We ran DFT-PBEsol on Ti5NbCo6 [Immm] and found that its elastic Debye temperature is 393.0 K.

We ran DFT-PBEsol on a neutral Ba-site vacancy (site 3 of 3) in monoclinic Ba5LaO6 [C2/m] (36 atoms per supercell) and found that its density of states within about 0.4 eV of the Fermi level is 0.114 states/eV per atom.

We ran DFT (LDA) on the (11-20) surface of CdAl4As4Se [R3m] (6.1 Å film) and found that its electron affinity is 5.0 eV.

When orthorhombic Ca2Au4Ga3Sn [C222] is calculated with DFT-r2SCAN, the density of states within about 0.4 eV of the Fermi level is 0.376 states/eV per atom.

When a substitutional Ni impurity at the Ir site in L10 VIr [P4/mmm] (1 in every 16 substituted) is calculated with DFT-r2SCAN, the lattice constant a is 2.725 Å, the lattice constant c is 3.644 Å, the mean distance from the doped site to its 12 nearest neighbours is 2.659 Å and the change in volume per atom is -0.793 %.

We ran DFT-PBEsol on tetragonal Sc3Ru2Al [P4/mmm] and found that its elastic constant C33 is 157.2 GPa, its elastic constant C44 is 60.67 GPa, its Poisson's ratio (Hill average) is 0.285, its longitudinal speed of sound in a polycrystal is 5.809 km/s, its transverse speed of sound in a polycrystal is 3.188 km/s and its elastic Debye temperature is 411.7 K.

When tetragonal Nb2Mo3(110) [P4/mmm] (9.0 Å thick film) is calculated with r2SCAN+SOC, the work function is 4.4 eV.

We ran DFT-PBEsol on wolframite-type GaTaO4(001) (7.4 Å thick film) and found that its ionization energy is 6.8 eV.

When a neutral Mn-site vacancy in rhombohedral Hf2Mn3Ge [R-3m] (24 atoms per supercell) is calculated with DFT-PBEsol, the mean outward shift of the defect site's first shell of neighbours is -0.045 Å and the largest shift of a host atom is 0.075 Å.

When neutral vanadium on the Ge site (site 1 of 2) in orthorhombic V12RuGe3 [Pmmm] (32 atoms per supercell) is calculated with DFT (LDA), the density of states within about 0.4 eV of the Fermi level is 0.988 states/eV per atom.

We ran DFT-r2SCAN on a substitutional S impurity at the F site (7-fold site) in rhombohedral SrAg6F8 [R-3] (1 in every 16 substituted) and found that its net spin moment of the cell is 1 μB and its largest spin moment on one atom is 0.159 μB.

When tetragonal Co4CuNi3P4 [I-42m] is calculated with PET-OMat-S (machine-learned potential), the bulk modulus is 196 GPa.

When neutral Mo on the Se site (next to 2 Mo and 1 W) in a sheet of WMoVSe6 (27 atoms per supercell) is calculated with DFT-r2SCAN (remark: doubtful), the height between the outermost atoms is 3.498 Å, the mean outward shift of the defect site's first shell of neighbours is 0.030 Å and the largest shift of a host atom is 0.180 Å.

When monoclinic CaLaAl2Si2 [C2/m] is calculated with HISS, the volume is 23 Å³/atom.

We ran optPBE-vdW on hexagonal ZrPtGe(11-20) [P63mc] (4.3 Å thick film) (remark: doubtful: it includes the strain energy of another functional's geometry) and found that its surface energy is 1.5 J/m2.

When orthorhombic AgSbS(100) [Pnma] (12.3 Å thick film) is calculated with DFT-r2SCAN, the ionization energy is 4.8 eV.

When monoclinic Nb3CN2(110) [P21] (8.8 Å thick film) is calculated with TASK, the work function is 3.2 eV.

When cubic LiZrRhPb [F-43m] is calculated with HISS+SOC, the computed smallest direct gap is 2.148 eV.

We ran DFT-HSE06 on orthorhombic TaVWSi6(010) [Fmm2] (4.0 Å thick film) and found that its density of states within about 0.2 eV of the Fermi level is 0.673 states/eV per atom.

We ran r2SCAN+D3(BJ) on neutral Pt on the Th site in hexagonal ThPtIn [P-62m] (27 atoms per supercell) and found that its density of states within about 0.4 eV of the Fermi level is 0.523 states/eV per atom.

We ran DFT-r2SCAN on a substitutional H impurity at the O site (next to 2 Ta) in trigonal Ba3ScTa2O9 [P-3m1] (1 in every 18 substituted) and found that its lattice constant a is 5.821 Å, its lattice constant c is 7.122 Å, its mean distance from the doped site to its 2 nearest neighbours is 2.119 Å and its change in volume per atom is 0.321 %.

We ran PET-OMat-S (machine-learned potential) on hexagonal HfNb2WN4 [P-6m2] and found that its bulk modulus is 320 GPa.

We ran DFT (LDA) on hexagonal Zr6AlAs2 [P-62m] (remark: doubtful: it includes the strain energy of another functional's geometry) and found that its energy of formation is -0.8 eV/atom.

We ran DFT (LDA) on the (11-20) surface of InGa4P5 [R3m] (5.9 Å film) and found that its ionization energy is 5.4 eV.